Relaxed structures from a DFT study of interstitial Be at the B core of the 30° Shockley partial in BAs (F-43m)

They can include metastable forms and reference structures, such as a clean host or a free molecule. Learned potentials proposed many of the starting structures, and made any amorphous part.

The host after the guest has left (288 As and 288 B atoms), relaxed in r2SCAN:
576
Lattice="18.0959 -16.6167 0.8433 17.1672 16.6167 -0.6945 0 0 13.5337" pbc="T T T"
As 10.55 7.945 -0.266
B 12.525 8.63 -0.171
B 24.26 8.633 -0.199
As 12.539 10.713 -0.155
B 14.579 3.105 -0.052
As 14.527 5.176 -0.111
As 20.402 5.177 -0.083
B 16.483 5.866 -0.088
B 22.342 5.873 -0.124
As 16.462 7.939 -0.105
As 22.319 7.935 -0.139
B 18.418 8.626 -0.098
As 18.419 10.697 -0.079
B 14.511 11.402 -0.095
B 20.372 11.383 -0.095
As 18.515 2.414 -0.01
B 20.452 3.109 -0.032
As 14.552 13.482 -0.029
As 20.395 13.454 -0.043
B 16.529 14.172 -0.001
As 16.668 -0.35 0.096
B 12.798 0.334 0.082
B 18.601 0.343 0.079
B 22.665 -2.407 0.231
As 10.903 -0.385 0.155
B 10.937 -2.469 0.259
As 24.706 -5.866 0.379
B 9.05 -5.3 0.407
As 9.05 -3.28 0.4
As 26.681 -3.056 0.405
As 7.089 -5.938 0.505
B 26.676 -5.156 0.466
B 5.169 -2.473 0.608
B 28.701 -2.449 0.668
As 5.218 -0.372 0.741
As 28.958 -0.441 0.835
B 3.332 0.352 0.825
As 34.733 -0.352 0.97
B 32.799 0.356 1.017
As 3.538 2.435 1.006
B 5.545 3.11 1.082
As 5.59 5.188 1.157
B 29.164 3.185 1.307
As 29.158 5.234 1.327
B 7.576 5.851 1.321
As 27.244 2.534 1.434
B 9.559 8.654 1.391
As 9.646 2.364 1.5
As 11.563 5.169 1.497
B 25.265 5.895 1.462
As 13.514 7.943 1.538
As 25.246 7.95 1.464
B 11.607 3.09 1.567
B 23.381 3.119 1.603
As 17.472 5.175 1.614
As 23.332 5.187 1.555
B 13.528 5.864 1.559
B 19.419 5.865 1.606
As 19.395 7.933 1.59
B 15.478 8.633 1.58
B 21.343 8.62 1.562
As 15.485 10.711 1.6
As 21.338 10.683 1.577
B 17.449 11.396 1.62
As 8.089 -0.563 1.749
As 25.51 -0.302 1.748
B 21.553 0.348 1.744
B 27.424 0.517 1.693
As 15.578 2.412 1.666
As 21.451 2.419 1.66
B 17.523 3.105 1.666
As 17.483 13.471 1.678
B 19.444 14.163 1.673
B 17.736 -13.47 1.844
As 13.749 -0.36 1.807
As 19.614 -0.348 1.773
B 9.901 0.313 1.812
B 15.68 0.342 1.776
As 15.773 -14.164 1.866
As 17.793 -11.396 1.909
B 19.757 -10.71 1.924
B 15.868 -7.937 1.948
As 15.852 -5.871 1.937
B 17.799 -5.18 1.926
As 17.756 -3.11 1.878
B 13.838 -2.43 1.89
B 19.703 -2.419 1.876
B 13.923 -10.686 1.96
As 13.923 -8.628 1.978
As 19.778 -8.634 1.951
B 21.744 -7.949 1.993
As 21.74 -5.868 1.977
B 11.945 -5.208 1.994
B 23.707 -5.174 2.037
As 11.913 -3.142 1.953
As 23.682 -3.09 1.969
B 25.651 -2.366 2.02
As 25.689 -8.667 2.141
B 10.026 -7.98 2.085
As 10.015 -5.931 2.09
B 8.065 -2.568 2.081
As 27.664 -5.864 2.209
B 6.115 -5.254 2.217
As 6.125 -3.201 2.251
B 29.644 -5.198 2.366
As 29.681 -3.118 2.432
B 6.339 0.317 2.409
B 31.661 -2.411 2.494
As 2.364 -0.36 2.495
B 0.44 0.354 2.536
As 31.654 -0.303 2.604
As 6.55 2.385 2.767
As 30.074 2.435 2.981
B 28.181 5.914 3.046
B 8.574 3.027 3.094
As 8.575 5.136 3.058
As 26.233 5.242 3.145
As 10.55 7.948 3.117
B 26.26 3.202 3.164
B 10.552 5.85 3.152
As 22.323 7.934 3.241
B 12.524 8.636 3.212
B 24.267 8.626 3.177
As 12.535 10.723 3.229
B 27.762 0.473 3.283
As 12.62 2.401 3.308
As 24.359 2.441 3.3
B 14.575 3.102 3.332
B 20.46 3.106 3.345
As 14.525 5.175 3.271
As 20.408 5.175 3.296
B 16.482 5.866 3.294
B 22.349 5.87 3.254
As 16.462 7.939 3.276
B 18.418 8.627 3.283
As 18.422 10.7 3.3
B 14.505 11.415 3.286
B 20.378 11.386 3.284
As 14.536 13.503 3.345
As 20.409 13.459 3.333
B 24.451 0.365 3.414
As 18.522 2.413 3.369
B 16.513 14.178 3.377
As 18.689 -14.173 3.521
B 20.669 -13.477 3.547
As 16.685 -0.35 3.472
As 22.529 -0.34 3.46
B 12.741 0.333 3.484
B 18.62 0.343 3.452
B 14.815 -13.423 3.58
As 14.885 -11.373 3.635
As 20.727 -11.404 3.616
B 16.831 -10.688 3.611
As 16.846 -8.623 3.635
B 18.799 -7.938 3.639
As 18.787 -5.868 3.627
B 14.869 -5.186 3.629
B 20.742 -5.181 3.649
As 14.828 -3.119 3.583
As 20.702 -3.109 3.593
B 10.924 -2.457 3.646
B 16.765 -2.421 3.557
B 22.655 -2.409 3.616
As 10.808 -0.393 3.558
B 22.705 -10.725 3.679
As 22.729 -8.642 3.702
B 12.945 -7.948 3.684
As 12.93 -5.887 3.674
As 11.006 -8.655 3.75
B 24.702 -7.957 3.799
As 24.707 -5.861 3.768
B 9.026 -5.237 3.793
As 9.012 -3.17 3.791
As 26.684 -3.034 3.817
As 7.088 -5.934 3.885
B 26.677 -5.143 3.858
B 5.199 -2.478 3.986
As 5.331 -0.391 4.095
B 28.709 -2.426 4.159
B 3.402 0.343 4.172
As 34.675 -0.345 4.332
B 32.718 0.377 4.368
As 3.552 2.429 4.377
As 29.003 -0.404 4.547
B 5.552 3.104 4.453
As 5.595 5.186 4.535
B 29.152 3.234 4.676
As 29.145 5.263 4.727
B 7.579 5.85 4.702
B 27.144 0.534 4.754
B 9.562 8.657 4.776
As 9.621 2.354 4.889
As 27.226 2.563 4.86
As 11.558 5.163 4.88
As 23.326 5.191 4.943
B 13.527 5.86 4.941
B 25.258 5.903 4.861
As 13.514 7.94 4.918
As 25.243 7.956 4.854
B 21.341 8.618 4.942
As 15.582 2.412 5.045
As 21.442 2.42 5.047
B 11.595 3.081 4.951
B 17.526 3.105 5.046
B 23.368 3.124 4.991
As 17.473 5.175 4.994
B 19.42 5.864 4.985
As 19.395 7.931 4.97
B 15.479 8.632 4.959
As 15.488 10.711 4.975
As 21.336 10.68 4.959
B 17.453 11.398 4.997
As 17.49 13.474 5.049
B 19.451 14.164 5.045
B 15.691 0.342 5.144
B 21.536 0.348 5.143
As 15.761 -14.159 5.237
B 17.731 -13.47 5.228
As 13.766 -0.359 5.17
As 19.603 -0.348 5.165
As 25.404 -0.304 5.172
B 9.796 0.301 5.248
As 17.79 -11.396 5.291
B 13.92 -10.679 5.347
B 19.754 -10.709 5.309
As 19.776 -8.634 5.335
B 15.868 -7.935 5.333
As 15.851 -5.87 5.322
B 17.798 -5.18 5.31
As 11.916 -3.142 5.328
As 17.753 -3.11 5.262
B 13.842 -2.43 5.267
B 19.698 -2.419 5.262
As 13.922 -8.623 5.367
B 21.741 -7.949 5.378
As 21.736 -5.87 5.362
B 11.947 -5.208 5.372
B 23.699 -5.175 5.424
As 23.667 -3.094 5.359
B 25.626 -2.364 5.423
As 25.692 -8.666 5.524
B 10.025 -7.98 5.456
As 10.016 -5.932 5.452
B 8.04 -2.562 5.546
As 27.671 -5.858 5.597
B 6.111 -5.26 5.601
As 6.112 -3.211 5.647
B 29.659 -5.204 5.765
As 29.694 -3.125 5.849
As 2.389 -0.359 5.841
B 6.229 0.335 5.845
B 31.684 -2.425 5.905
As 8.031 -0.558 5.908
B 0.461 0.357 5.884
As 31.814 -0.33 6.097
B 29.886 0.409 6.25
As 6.525 2.396 6.159
As 30.042 2.486 6.339
As 8.571 5.137 6.444
B 28.169 5.937 6.441
B 8.565 3.032 6.481
As 26.229 5.241 6.545
B 10.551 5.848 6.535
As 10.553 7.945 6.5
B 26.245 3.183 6.583
B 22.34 5.875 6.638
As 22.318 7.936 6.624
B 12.53 8.626 6.596
B 24.259 8.635 6.559
As 12.548 10.707 6.614
As 12.63 2.402 6.686
As 24.338 2.449 6.692
B 14.581 3.104 6.712
B 20.45 3.109 6.73
As 14.529 5.175 6.652
As 20.401 5.178 6.68
B 16.484 5.866 6.675
As 16.464 7.939 6.657
B 18.419 8.626 6.664
As 18.421 10.698 6.681
B 14.522 11.398 6.671
B 20.374 11.384 6.666
As 14.572 13.475 6.732
As 20.396 13.455 6.716
B 12.799 0.333 6.847
B 18.601 0.343 6.839
B 24.43 0.377 6.83
As 18.514 2.414 6.753
B 16.546 14.17 6.762
As 18.701 -14.173 6.895
B 20.679 -13.479 6.922
B 16.759 -2.42 6.941
As 10.904 -0.386 6.921
As 16.669 -0.35 6.858
As 22.514 -0.337 6.865
B 14.832 -13.457 6.967
As 14.873 -11.388 7.02
As 20.732 -11.405 6.996
B 16.827 -10.702 6.996
As 16.841 -8.631 7.02
B 18.795 -7.943 7.023
As 18.783 -5.872 7.011
B 14.865 -5.184 7.014
B 20.738 -5.183 7.034
As 14.823 -3.116 6.968
As 20.695 -3.11 6.979
B 10.938 -2.469 7.025
B 22.644 -2.41 7.006
B 22.709 -10.728 7.06
As 10.996 -8.633 7.143
As 22.731 -8.643 7.084
B 12.941 -7.942 7.071
As 12.925 -5.882 7.06
B 24.704 -7.956 7.182
As 24.708 -5.858 7.151
B 9.05 -5.3 7.171
B 26.681 -5.136 7.243
As 9.05 -3.28 7.165
As 26.686 -3.023 7.201
As 7.088 -5.937 7.265
B 5.17 -2.474 7.369
B 28.708 -2.374 7.533
As 5.218 -0.372 7.496
B 3.333 0.353 7.577
As 34.78 -0.353 7.722
B 32.874 0.361 7.765
As 3.541 2.435 7.768
B 5.547 3.11 7.846
As 28.862 -0.289 7.928
As 5.592 5.189 7.923
B 29.118 3.196 8.078
As 29.139 5.246 8.103
B 7.578 5.851 8.087
B 25.242 5.936 8.238
As 25.234 7.977 8.234
B 9.566 8.654 8.156
As 9.646 2.364 8.266
As 27.183 2.538 8.281
B 11.608 3.089 8.332
As 11.564 5.166 8.262
As 23.318 5.202 8.326
B 13.532 5.859 8.324
As 13.52 7.933 8.302
B 15.483 8.626 8.345
B 21.342 8.622 8.327
As 21.337 10.685 8.341
As 15.578 2.413 8.432
As 21.43 2.424 8.432
B 17.523 3.105 8.432
B 23.353 3.136 8.378
As 17.471 5.176 8.379
B 19.418 5.866 8.371
As 19.395 7.934 8.355
As 15.496 10.701 8.363
B 17.458 11.392 8.385
As 17.5 13.466 8.441
B 19.457 14.162 8.437
As 8.087 -0.562 8.511
As 19.588 -0.348 8.548
B 15.682 0.343 8.542
B 21.508 0.351 8.528
As 15.799 -14.167 8.619
B 17.753 -13.468 8.609
As 17.75 -3.112 8.646
B 19.692 -2.42 8.647
As 13.75 -0.359 8.573
As 25.391 -0.295 8.558
B 9.9 0.313 8.578
As 17.798 -11.397 8.674
B 13.915 -10.689 8.731
B 19.76 -10.71 8.691
As 13.919 -8.628 8.749
As 19.778 -8.635 8.718
B 15.865 -7.939 8.716
As 15.849 -5.873 8.705
As 21.735 -5.872 8.745
B 17.795 -5.182 8.694
As 11.913 -3.138 8.72
As 23.664 -3.096 8.742
B 13.839 -2.429 8.657
B 21.742 -7.95 8.761
B 11.944 -5.204 8.762
B 23.698 -5.176 8.807
B 8.064 -2.567 8.846
B 25.617 -2.361 8.801
As 25.693 -8.665 8.907
B 10.02 -7.966 8.858
As 10.013 -5.921 8.86
B 27.17 0.576 8.946
As 27.678 -5.862 8.973
B 6.114 -5.253 8.981
As 6.123 -3.2 9.015
B 29.666 -5.203 9.132
As 29.711 -3.121 9.198
B 6.335 0.316 9.173
B 31.715 -2.441 9.274
As 2.392 -0.361 9.256
B 0.484 0.353 9.297
As 31.92 -0.354 9.432
B 30.047 0.351 9.513
As 6.549 2.384 9.533
As 30.09 2.455 9.698
As 8.576 5.134 9.824
B 28.171 5.93 9.816
B 8.574 3.025 9.86
B 26.213 3.293 9.929
As 26.209 5.299 9.916
B 10.553 5.847 9.917
As 10.553 7.942 9.882
B 24.26 8.64 9.95
As 14.526 5.173 10.039
B 22.34 5.879 10.026
As 16.464 7.937 10.044
As 22.318 7.942 10.011
B 12.531 8.623 9.974
As 12.549 10.702 9.988
As 12.62 2.401 10.075
As 18.515 2.416 10.14
As 24.331 2.46 10.067
B 14.575 3.101 10.1
B 20.45 3.111 10.118
As 20.401 5.18 10.067
B 16.483 5.864 10.062
B 18.42 8.626 10.051
As 18.425 10.698 10.069
B 14.522 11.392 10.055
B 20.379 11.386 10.053
As 14.572 13.467 10.116
As 20.412 13.459 10.103
B 16.544 14.167 10.148
As 16.679 -0.349 10.244
As 22.479 -0.337 10.247
B 18.609 0.345 10.229
B 24.367 0.368 10.193
As 18.708 -14.173 10.285
B 14.856 -13.459 10.339
B 20.679 -13.476 10.312
B 16.762 -2.42 10.326
As 10.807 -0.391 10.325
B 12.741 0.334 10.252
As 14.883 -11.39 10.398
As 20.733 -11.403 10.383
B 16.832 -10.702 10.377
B 22.708 -10.724 10.446
As 16.842 -8.631 10.402
B 18.796 -7.944 10.406
As 12.93 -5.883 10.442
As 18.783 -5.873 10.394
B 14.869 -5.185 10.397
B 20.737 -5.185 10.416
As 14.827 -3.118 10.351
As 20.693 -3.113 10.362
B 10.924 -2.455 10.413
B 22.64 -2.408 10.388
As 11.004 -8.643 10.521
As 22.731 -8.641 10.468
B 12.945 -7.943 10.453
As 24.711 -5.859 10.53
B 24.705 -7.956 10.564
B 9.023 -5.23 10.563
B 26.688 -5.146 10.617
As 9.01 -3.165 10.559
As 26.704 -3.039 10.565
As 7.084 -5.924 10.655
B 5.201 -2.479 10.755
B 27.243 0.565 10.775
B 28.743 -2.405 10.877
As 5.335 -0.392 10.866
B 3.407 0.342 10.946
As 34.774 -0.355 11.118
As 29.014 -0.332 11.129
B 32.872 0.355 11.148
As 3.554 2.428 11.147
B 5.553 3.103 11.221
As 5.596 5.185 11.302
B 29.148 3.193 11.42
As 27.228 2.517 11.496
As 29.151 5.241 11.473
B 7.58 5.849 11.468
B 9.564 8.651 11.539
As 11.557 5.162 11.648
B 25.25 5.927 11.633
As 25.238 7.971 11.628
As 9.62 2.354 11.657
B 11.594 3.081 11.719
As 23.322 5.199 11.713
B 13.526 5.859 11.71
As 13.515 7.937 11.687
As 19.394 7.933 11.741
B 15.48 8.627 11.73
B 21.34 8.62 11.714
As 21.335 10.681 11.731
As 25.543 -0.285 11.803
As 15.58 2.413 11.815
As 21.436 2.423 11.819
B 17.524 3.106 11.817
B 23.36 3.132 11.76
As 17.471 5.176 11.765
B 19.418 5.866 11.757
As 15.491 10.703 11.75
B 17.455 11.393 11.771
As 17.494 13.468 11.828
B 19.456 14.162 11.82
As 13.764 -0.358 11.94
As 19.595 -0.347 11.944
B 15.688 0.343 11.915
B 21.522 0.351 11.923
As 15.799 -14.17 12.004
B 17.752 -13.468 11.995
As 17.752 -3.111 12.031
B 13.841 -2.429 12.035
B 19.696 -2.419 12.032
B 9.794 0.301 12.017
As 17.798 -11.397 12.058
B 13.922 -10.689 12.108
B 19.759 -10.708 12.075
As 13.923 -8.628 12.13
As 19.779 -8.633 12.102
B 15.867 -7.938 12.099
B 21.744 -7.947 12.144
As 15.851 -5.872 12.089
As 21.74 -5.868 12.126
B 11.946 -5.206 12.139
B 17.797 -5.181 12.078
As 11.916 -3.14 12.096
As 23.682 -3.086 12.114
B 10.023 -7.973 12.225
As 10.016 -5.927 12.22
B 23.706 -5.171 12.186
B 25.648 -2.356 12.154
As 25.693 -8.669 12.289
B 8.039 -2.561 12.317
As 27.674 -5.869 12.354
B 6.109 -5.258 12.375
As 6.111 -3.209 12.42
B 29.666 -5.221 12.505
As 29.711 -3.154 12.56
As 2.401 -0.361 12.629
B 6.228 0.334 12.618
B 31.702 -2.441 12.65
As 8.03 -0.558 12.681
B 0.479 0.351 12.678
As 31.876 -0.347 12.799
B 29.97 0.377 12.841
As 6.524 2.396 12.929
As 30.06 2.456 13.083
B 8.564 3.032 13.249
As 8.57 5.137 13.211
B 28.183 5.919 13.193
B 26.278 3.144 13.271
As 26.249 5.215 13.28
B 10.55 5.849 13.303
As 24.366 2.442 13.436
B 24.539 0.379 13.529
As 12.629 2.403 13.455
As 22.578 -0.337 13.605
As 18.704 -14.175 13.67
B 14.84 -13.468 13.722
B 20.679 -13.48 13.693
As 14.823 -3.117 13.735
As 20.707 -3.106 13.743
B 16.759 -2.421 13.71
As 14.878 -11.394 13.781
As 20.732 -11.406 13.764
B 16.829 -10.703 13.76
B 22.708 -10.73 13.827
As 16.842 -8.632 13.785
B 12.943 -7.946 13.834
B 18.797 -7.942 13.789
As 12.926 -5.884 13.825
As 18.788 -5.87 13.777
B 14.865 -5.185 13.78
B 20.745 -5.18 13.799
As 11.001 -8.644 13.9
As 22.73 -8.645 13.85
B 24.702 -7.961 13.947
